DFT results

Nb4C3N in Cmmm, no. 65, constrained to the Hf4C3N lattice; r2SCAN; density of states within about 0.2 eV of the Fermi level: 0.281 states/eV per atom
ordered Mg0.5Cd1.5Pd3Si in R3m, no. 160; PET-MAD-S 1.6 (machine-learned potential); elastic Debye temperature: 307.8 K
Sc2PdAg in Fm-3m, no. 225; MACE-MPA-0 (machine-learned potential); lowest optical phonon at the zone centre (negative if imaginary): 45.69 cm⁻¹
YScIn2N4 in Pmm2, no. 25; MS1; volume: 13 Å³ per atom
CaWO4 in P2/c, no. 13; PBEsol; lowest optical phonon at the zone centre (negative if imaginary): 78.55 cm⁻¹; mean electronic relative permittivity: 4.224; long-wavelength refractive index (mean over directions): 2.055 [experimental value: CaWO4 (I41/a): electronic permittivity 3.4 (in the basal plane); CaWO4 (scheelite, I41/a): refractive index 1.918 (at 589 nm)]
ordered Ga0.5Al0.5Bi in I-42d, no. 122; r2SCAN (remark: metallic, and in good metals electrons carry most of the heat; the lattice part leaves out scattering by electrons, so may be too high); lowest optical phonon at the zone centre (negative if imaginary): 40.00 cm⁻¹; mean lattice thermal conductivity at 300 K: 19.75 W/(m K); lattice thermal conductivity across the c axis at 300 K: 19.79 W/(m K); mean lattice thermal conductivity at 300 K with a single isotope of each element: 19.82 W/(m K)
SnSi3O8 in Cmmm; PBEsol; shear modulus (Hill average): 161.4 GPa; Young's modulus (Hill average): 401.4 GPa; Poisson's ratio (Hill average): 0.244; longitudinal speed of sound in a polycrystal: 9.612 km/s; transverse speed of sound in a polycrystal: 5.595 km/s
BeCd3S4 in P-43m, no. 215; r2SCAN; theoretical smallest direct gap: 2.200 eV
LaPdGaAl2 in Imm2, no. 44; r2SCAN; lattice constant a: 4.327 Å; lattice constant b: 4.408 Å; lattice constant c: 10.63 Å; density: 6.042 g/cm³; mean distance to the nearest neighbour: 2.643 Å
Ca5Se4Te in I4/m; evGW@r²SCAN; theoretical band gap: 4.2 eV
LaAlS2 in Pmn21; PBEsol; hole mass (harmonic mean over directions): 0.759 m_e; shear modulus (Hill average): 46.06 GPa; Young's modulus (Hill average): 112.7 GPa; highest zone-centre vibration of the computed cell: 387.9 cm⁻¹; Poisson's ratio (Hill average): 0.223; longitudinal speed of sound in a polycrystal: 5.287 km/s
Rh4AgLi in Pmmm, +3.6% shear strain between [010] and [001]; r2SCAN; density of states within about 0.2 eV of the Fermi level: 1.103 states/eV per atom; energy relative to the unstrained cell: 5.174 meV/atom; shear stress: 3.283 GPa